Computed values

compound; space group; case; functional; remark; formation energy [eV per atom]
Sn4MgN5; Immm, orthorhombic; -; r2SCAN; -; 0.25
In2Sn2Te5; P3m1, trigonal; P3m1 atomic arrangement with 36% mixed pairs; r2SCAN+rVV10; -; -0.33
WV; R-3m, rhombohedral; -; MS-B86bl; -; 0.27
HgTiS2; R-3m, rhombohedral; -; PBEsol; -; -1.02
Zr2MoSiC4; P3m1; -; HSE06; doubtful: it includes the strain energy of another functional's geometry; 0.09
C6H14N4O4Te2; P-1, triclinic; -; rVV10; -; -0.36
ZrMoSeTe3; P3m1, trigonal; -; HSE06; doubtful: it includes the strain energy of another functional's geometry; -0.69
Ga2AgTa; P4/mmm, tetragonal; -; r2SCAN; -; -0.04
Sn3InO; Cmcm; -; MACE-MPA-0 (machine-learned potential); -; -0.32
Pb5SSe3Te; I4mm, tetragonal; -; PBEsol; -; -0.48
In2Au3; Fddd, orthorhombic; -; AM05; doubtful: it includes the strain energy of another functional's geometry; -0.01
Hf2NbSnS8; P2/m; -; BEEF-vdW; -; -1.15
Ca2CdSbBi; Cmc21; -; HSE06; -; -0.83
LiGeBiSe3; P3m1, trigonal; P3m1 atomic arrangement with 50% mixed pairs; r2SCAN+rVV10+SOC; doubtful: it includes the strain energy of another functional's geometry; -0.55
CoRuTiHf; P4mm, tetragonal; -; r2SCAN; -; -0.55
Sn2CdPb2S5; R3m, rhombohedral; -; PBEsol; -; -0.50
Cr4Mo; R-3m; -; optPBE-vdW; -; 0.07
Mo2VSe6; C2/m; -; rev-vdW-DF2; -; -0.59
Y2MnAl4Ge2; I4/mmm; -; SevenNet-0 (machine-learned potential); -; -0.59
CuCoNiIr; P3m1, trigonal; -; PBEsol; -; 0.09
Sn2FeTi5O; Cm, monoclinic; -; SOGGA; doubtful: it includes the strain energy of another functional's geometry; -0.84
CrNa6S4; P63mc, hexagonal; -; HSE06; doubtful: it includes the strain energy of another functional's geometry; -1.09
Au7PdCu; P-31c, trigonal; -; TM; doubtful: it includes the strain energy of another functional's geometry; -0.02
Mo3VSSe7; P3m1, trigonal; -; HSE06; doubtful: it includes the strain energy of another functional's geometry; -0.77